Computed values

When the reaction OH* + aniline → NHPh* + H2O (surface group's replacement) on α-cristobalite SiO2(101) with 4.9 single silanols per nm² (1.63 nm² cell) is calculated with HSE06-D3(BJ)//r²SCAN+rVV10 (remark: not checked against measurements), the ΔE‡ (from the adsorbed state) is 1.77 eV, the apparent activation energy (TS relative to the separated reactants) is 0.89 eV, the ΔE‡_rev (adsorbed products) is 1.08 eV and the energetic span δE, max(E_j − E_i) with state j after state i, desorption included is 1.79 eV.